Computed values

| crystal | space group | case | functional | remark | result |
|---|---|---|---|---|---|
| CmPd3 | Pm-3m | ε_[110] = +3%, uniaxial | HSEsol | - | net magnetic moment 0.00 μB/atom |
| Zr3SnSi | Cmmm | - | DFT-HSE06 | - | density of states within about 0.2 eV of the Fermi level 0.548 states/eV per atom |
| Ag3Al5 | Pmmm | - | AM05 | - | volume 16.4 Å³/atom |
| Nb6C | P-31m | - | DFT-r2SCAN | - | formation energy -0.04 eV/atom |
| FeNi6Sb | P4/mmm | - | PET-OMat-S (machine-learned potential) | without LO-TO splitting | highest zone-center phonon frequency 273 cm-1 |
| HfTi3Ge4 | Pmmm | +2.25% shear strain between [100] and [010] | DFT-r2SCAN | - | calculated band gap 0.00 eV |
| Mn2NiPd | P4/nmm | - | PBEsol+DMFT | not the ground state | largest lasting moment of a d shell in the paramagnet 3.712 μB; largest instantaneous moment of a d shell 3.835 μB |
| Ba2Cu3 | R-3m | - | DFT-r2SCAN | - | formation energy 0.07 eV/atom |
| In3As2Sb | P-3m1 | ε_[0001] = -1.2%, uniaxial | PET-OMat-S (machine-learned potential) | - | volume 25.4 Å³/atom |
| Ti3NbSi2 | Fmm2 | - | DFT-r2SCAN | - | volume 15.6 Å³/atom |
| GeNi6Ga | P4/mmm | - | DFT-r2SCAN | - | formation energy -0.26 eV/atom |
| RbNbCl6 | C2/m | - | DFT-PBEsol | doubtful: it relaxed to a cell whose proportions differ from the given one's by over 8% | hole mass (harmonic mean over directions) 1.643 m_e; shear modulus (Hill average) 4.75 GPa; Young's modulus (Hill average) 12.53 GPa; Poisson's ratio (Hill average) 0.319; longitudinal speed of sound in a polycrystal 2.484 km/s |
| SnTeS4 | P-1 | +1% biaxial strain in the (100) plane | revM11 | - | calculated band gap 6.01 eV |
| TaW6Al | P4/mmm | - | RPA@r2SCAN | - | formation energy 0.06 eV/atom |
| Ru2NiAl2 | I4mm | - | DFT-HSE06 | doubtful: it includes the strain energy of another functional's geometry | formation energy -0.52 eV/atom |
| HfNbSiGe | P2_1/m | - | PBEsol+SOC | - | density of states within about 0.2 eV of the Fermi level 0.428 states/eV per atom |